DFT results

monoclinic hafnium oxide, Sn–vacancy complex (Sn_Hf–V_O), charge -1, spin 1/2, on the O site with 3 Hf at a mean 2.08 Å, about C1 symmetry, nucleus: O with 3 Hf at 2.07 to 2.18 Å, 2.53 Å from the atom with the most spin / PBEsol on HSE06 geometries / isotropic ¹⁷O hyperfine coupling a: -25.7 MHz / axial ¹⁷O hyperfine coupling b (A∥ = a + 2b): -2.30 MHz / quadrupole coupling eQVzz/h of ¹⁷O: -1.29 MHz / net spin on the atom (in its Voronoi cell): 0.030 electrons
the gas-phase ion-pair formation e⁻ + AgCl → Ag⁺ + Cl⁻ + e⁻ / ωB97M-V//ωB97X-D3(BJ) (remark: not checked against measurements) / thermochemical threshold energy at 0 K: 7.00 eV
gas-phase ligand exchange Cu(Me-amd) + AlH3 → CuH + AlH2(Me-amd), Me-amd: N,N'-dimethylacetamidinate / transition-state theory with Eckart tunneling on CCSD(T)//ωB97X-D3(BJ) (remark: not checked against measurements; in ωB97M-V at 300 °C it's limited by collisions, so only an upper bound; overstated, as the saddle lies below the reactants; the pair may be trapped as a complex; its basis overbinds saddles with such heavy atoms, so the barrier is probably too low) / log10 of the rate constant in cm³ molecule⁻¹ s⁻¹ (100 °C, high-pressure limit): -9.4 / log10 of the rate constant in cm³ molecule⁻¹ s⁻¹ (200 °C, high-pressure limit): -9.3 / log10 of the rate constant in cm³ molecule⁻¹ s⁻¹ (300 °C, high-pressure limit): -9.3 / log10 of the rate constant in cm³ molecule⁻¹ s⁻¹ (400 °C, high-pressure limit): -9.2
amorphous oxide of In and Ga in the atomic ratio 1:1, Ga atom (with a share of the trapped electrons; neighbours O at 1.86, 1.90 and 1.99 Å; nearest metal In at 2.55 Å; 1.61 Å from the defect) at an O vacancy (charge 0; the missing O was bonded to 1 In and 2 Ga; nearest metals Ga at 1.6 Å, In at 2.2 Å, Ga at 3.1 Å, Ga at 3.7 Å and In at 3.8 Å) / LAK ΔSCF on r2SCAN geometries (remark: not checked against measurements; a learned potential made the glass) / core-level Ga 2p binding-energy shift (relative to its element's mean in the defect-free film): -0.42 eV
bare TiN(100) versus amorphous Si3N4 with 4.3 NH2 and 4.3 NH per nm², initial uptake of bis(ethylcyclopentadienyl)ruthenium after the inhibitor hexanethiol (100 Pa; a full layer wherever it stays), precursor at 10 Pa / transition-state theory on r2SCAN+rVV10 (no better than guessing on published processes) (remark: this method missed its lab check on sticking probabilities; first steps on ideal surfaces, not a film's selectivity; one patch of a glass that a learned potential made; the slab has a lower form; this approach missed its lab check on selectivity; uptake on Si3N4 is rough; uptake on TiN(100) may be too low) / log10 of the uptake rate on TiN(100) over that on Si3N4 (150 °C): -57.5 / log10 of the uptake rate on TiN(100) over that on Si3N4 (250 °C): -46.4 / log10 of the uptake rate on TiN(100) over that on Si3N4 (350 °C): -38.9
breakdown of MoO(OH) already adsorbed on molybdenum (110) into MoO* and OH* / harmonic transition-state theory on optB88-vdW//rev-vdW-DF2 (remark: the same calculation in rev-vdW-DF2 missed its lab check on barriers) / log10 of the forward rate constant in s⁻¹ (200 °C): 7.8 / log10 of the forward rate constant in s⁻¹ (300 °C): 8.7 / log10 of the forward rate constant in s⁻¹ (400 °C): 9.4 / log10 of the backward rate constant in s⁻¹ (300 °C, per site at unit coverages): 10.1
0.25 ML O(hcp)/Ru(0001)-(2×2), N atom (bonded to 2 C and Si) of intact adsorbed SiH3(NiPr2), coverage 0.99 per nm² / RPBE ΔSCF on r2SCAN+rVV10 geometries (remark: not checked against measurements; at best metastable, as a reacted form is lower; the hole is probably overscreened in this small cell) / core-level N 1s binding-energy shift (relative to N bonded to 2 C and Si in gaseous SiH3(NiPr2), after adding the adsorbate-free surface's work function): -0.48 eV
clean (110) surface of tungsten, reaction Hf(NMe2)4 → C8H23HfN4* + H* (by C-H scission; Hf(NMe2)4 = tetrakis(dimethylamido)hafnium) at a full inhibitor layer of (diethylamino)trimethylsilane (bound by SiMe3(NEt2) → SiC7H18N* + ½ H2; 2.0 per nm²), less one molecule per cell,, 1.48 nm² cell / rev-vdW-DF2//r2SCAN+rVV10 (remark: not checked against measurements) / reaction energy (from the separated reactants to the adsorbed products): -2.17 eV
V_OH defect (one H inside an O vacancy) in a-In-Ga-Zn-O with In:Ga:Zn = 2:1:3 / HISS (remark: a learned potential made the glass; not checked against measurements; leaves out sites that trap nothing; some of its traps are shallow in r2SCAN, and may ionise in a larger cell) / standard deviation over sites of the transition level (+1/-1): 0.28 eV / standard deviation over sites of the transition level (+1/-1, after any downhill hop at each charge): 0.32 eV
amorphous InGaZnO4 cooled from the melt at 3 K/ps, H atom (of a hydroxyl; nearest O at 0.969 and 2.21 Å; its O has Zn at 2.02 Å (which has 4 O), In at 2.15 Å (6 O), In at 2.46 Å (6 O)) at interstitial H (charge +1; as a hydroxyl; nearest metals Zn at 2.4 Å, In at 2.6 Å, In at 2.7 Å, In at 2.8 Å and In at 2.8 Å) / HSE06 on r2SCAN geometries (remark: such values missed their lab check, which had only other elements; a learned potential made the glass) / quadrupole coupling C_Q of ²H: 0.290 MHz / field-gradient asymmetry η: 0.04
wurtzite Al0.75Sc0.25N doped with 4.17% In on the cation sites, stress-free, one quasi-random Al34Sc12In2N48 cell / DFT (PBEsol) / longitudinal sound speed along c at open circuit: 8.77 km/s
amorphous TiO2 surface with an OH density of 4.1 nm⁻², methoxo(methyl)bis(methylcyclopentadienyl)hafnium adsorbed, 1.46 nm² cell / r2SCAN+rVV10 (remark: not checked against measurements; one patch of a glass that a learned potential made) / molecular adsorption energy (negative if bound): -1.63 eV
perovskite-structured PbTiO3, (001) film at 0% biaxial strain, space group Amm2, pseudocubic axes a ≤ b, single domain at 0 K and fixed strain / DFT (PBEsol) (remark: the same calculation in r2SCAN+rVV10 missed its lab check; functionals disagree over twofold along one direction; the cell is polar, so this may be a frozen ferroelectric's response) / lowest principal static permittivity: 34.6 / middle principal static permittivity: 331 / highest principal static permittivity: 500
In-Ga-Zn oxide (amorphous, 3:1:1 metal atomic ratio), Ga atom (neighbours O at 1.84, 1.87, 1.87, 1.98 and 2.20 Å; nearest metal Ga at 2.96 Å), defect-free, quenched sample 2 / r2SCAN meta-GGA (remark: not checked against measurements; a learned potential made the glass) / initial-state Ga 1s binding-energy shift (relative to its element's mean in the defect-free film): 0.12 eV
unpassivated clean GaN(10-10) surface, reaction GaCl(g) → GaCl* (adsorption of a growth species), 1.32 nm² cell / RPBE//r2SCAN+rVV10 (remark: not checked against measurements) / adsorption energy (negative if bound): -1.15 eV
α-quartz silica, Ir interstitial defect, charge -1, atom: Si with 4 O at 1.66 to 1.77 Å and 1 Ir at 2.28 Å, 2.3 Å from the defect / r2SCAN meta-GGA / Bader charge of Si (ground state): 3.08 e / change in the Bader charge of Si (from the perfect crystal): -0.15 e
non-crystalline Si3N4 with 4.3 surface NH2 and 4.3 surface NH per square nanometer, reaction ZrCp(NMe2)3 → ZrC11H23N3* (in which the surface's N-Si bond parts; ZrCp(NMe2)3 = (cyclopentadienyl)tris(dimethylamido)zirconium), 1.16 nm² cell, gas at 10 Pa / transition-state theory on ωB97M-V//r2SCAN+rVV10 (remark: r2SCAN+rVV10 missed its lab check on sticking probabilities; its edge-sharing tetrahedra may be unusually reactive; one patch of a glass that a learned potential made; other bonds change too; the slab has a lower form; with estimated vibrations) / log10 of the net rate per site in s⁻¹, ignoring competing reactions (150 °C): -9.5 / log10 of the net rate per site in s⁻¹, ignoring competing reactions (250 °C): -8.5 / log10 of the net rate per site in s⁻¹, ignoring competing reactions (350 °C): -7.8 / log10 of the net rate per site in s⁻¹, ignoring competing reactions (450 °C): -7.3
amorphous oxide of Ga and Zn in the atomic ratio 5:1, Ga atom (bonded to 6 O; to 4 O without the defect; 2.39 Å from the defect) at interstitial H (charge +1; as a hydroxyl; nearest metals Ga at 2.3 Å, Ga at 2.4 Å, Ga at 2.5 Å, Ga at 2.5 Å and Ga at 3.1 Å) / LAK on r2SCAN geometries (remark: such values missed their lab check; a learned potential made the glass) / quadrupole coupling C_Q of ⁷¹Ga: 18.0 MHz
the gas-phase dissociation GaCpMe → GaCp + CH3 / ωB97M-V//ωB97X-D3(BJ) (remark: not checked against measurements) / bond dissociation energy at 0 K: 0.24 eV
the reaction Al(N(CH3)2)3I* → Al(N(CH3)2)3* + I* on Al-terminated Al3Ta(110) / optB88-vdW//rev-vdW-DF2 (remark: this method puts whole depositions too far uphill) / reaction energy (each species adsorbed separately): -0.53 eV
Cl substituting for Si at the (113) twin boundary in C54 TiSi2, 2.79 solute atoms per nm², with a the shortest axis and c the longest / r2SCAN meta-GGA / shortest Cl-Ti distance: 2.50 Å / shortest Cl-Si distance: 2.74 Å / Bader charge of the Cl solute: -0.77 e / expansion normal to the boundary, relative to the clean one: 0.16 Å
gas-phase reaction Hf(CH3O)3Cp + SiH(NH2)3 → HfH(CH3O)3 + Si(NH2)3(cyclo[CHCHCHCHCH]), second reactant: a molecular model of a hydride on nitride; surface modeled: silicon nitride / transition-state theory with Eckart tunneling on PBE0-D3(BJ)//ωB97X-D3(BJ) (remark: not checked against measurements; another of the model's groups binds in the highest saddle, which may lie too low) / log10 of the rate constant in cm³ molecule⁻¹ s⁻¹ (100 °C, high-pressure limit): -29.7 / log10 of the rate constant in cm³ molecule⁻¹ s⁻¹ (200 °C, high-pressure limit): -27.0 / log10 of the rate constant in cm³ molecule⁻¹ s⁻¹ (300 °C, high-pressure limit): -25.2 / log10 of the rate constant in cm³ molecule⁻¹ s⁻¹ (400 °C, high-pressure limit): -23.9
NiSi (nickel monosilicide) (Pnma), (2 0 1) face, outer planes as cut: Ni/Si/Ni/Ni at depths of 0.0/0.2/0.3/1.1 Å, axes: 5.2 × 3.4 × 5.6 Å / optB88-vdW//rev-vdW-DF2 (remark: not checked against measurements) / surface energy (at mid-range chemical potentials): 2.37 J/m²
SF6 on clean Si(100)-p(2×2) with buckled dimers, coverage 0.85 per nm², intact / rev-vdW-DF2//r2SCAN+rVV10 (remark: the same calculation in r2SCAN+rVV10 missed its lab check; at best metastable, as a reacted form is lower in r2SCAN+rVV10) / adsorption energy (negative if bound): -0.23 eV